First-principles data

r²SCAN on HSE06 geometries predicts that the Al-Si pair (AlHf–SiHf) in m-HfO2 (charge 0, spin 1/2, about C1 symmetry, nucleus: Al with 6 O at 1.86 to 2.01 Å, part of the defect, 4.95 Å from the atom with the most spin) (remark: a lower, rearranged state exists) has an aluminum-27 nuclear quadrupole coupling eQV_zz/h of 5.66 MHz and a Voronoi atomic spin population ρ of 0.000 electrons.
HSE predicts that the Ga-H pair (Ga_Al–H_i) in α-Al2O3 [#167] (charge 0, spin 1/2, about C3 symmetry, nucleus: Al with 6 O at 1.85 to 1.98 Å, 3.67 Å from the atom with the most spin, mean of 3 alike, the lower in isotropic coupling's size of 2 such) (remark: this charge is never the stable one) has an aluminum-27 nuclear quadrupole coupling eQV_zz/h of 2.18 MHz, a nuclear quadrupole coupling asymmetry η of 0.68 and a Voronoi atomic spin population ρ of 0.001 electrons.
PBEsol on HSE06 geometries predicts that Ti on Al's site next to interstitial H in wurtzite AlN [P63mc] (charge -1, spin 1/2, about Cs symmetry, nucleus: Al with 4 N at 1.86 to 1.90 Å, 3.13 Å from the atom with the most spin) has an aluminum-27 nuclear quadrupole coupling eQV_zz/h of -1.43 MHz and a Voronoi atomic spin population ρ of 0.009 electrons.
HSE predicts that the Al-Al pair (AlY–AlY) in cubic O3Y2 (charge +1, spin 1/2, on the Y site with 6 O at a mean 2.28 Å and the Y site with 6 O at a mean 2.28 Å, about C1 symmetry, nucleus: Al with 4 O at 1.82 to 1.88 Å, part of the defect, 3.02 Å from the atom with the most spin) (remark: a lower, rearranged state exists) has an aluminum-27 nuclear quadrupole coupling eQV_zz/h of -5.21 MHz, a nuclear quadrupole coupling asymmetry η of 0.84, a Voronoi atomic spin population ρ of -0.004 electrons, a spin-up minus spin-down s occupation in the atom's PAW sphere of -0.001 electrons, an atomic p spin population ρp (PAW sphere) of -0.001 electrons and a d-projected spin magnetization within the atom's PAW sphere of -0.001 electrons.
DD-PBE0 on HSE06 geometries gives the Al-N pair (AlZr–NO) in monoclinic O2Zr (charge +1, spin 1/2, on the O site with 3 Zr at a mean 2.09 Å, about C1 symmetry, nucleus: Al with 4 O at 1.79 to 2.08 Å and 1 N at 1.93 Å, part of the defect, 1.93 Å from the atom with the most spin) (remark: this charge is never the stable one) an aluminum-27 nuclear quadrupole coupling eQV_zz/h of -7.11 MHz and a Voronoi atomic spin population ρ of -0.002 electrons.
PBEsol on HSE06 geometries gives Al on Hf's site next to W on Hf's site in HfZrO4 [Pc] (polar orthorhombic phase, Hf and Zr in alternate (001) planes, charge -2, spin 3/2, about C1 symmetry, nucleus: Al with 6 O at 1.87 to 2.12 Å, part of the defect, 3.71 Å from the atom with the most spin) an aluminum-27 nuclear quadrupole coupling eQV_zz/h of -7.01 MHz and a Voronoi atomic spin population ρ of 0.003 electrons.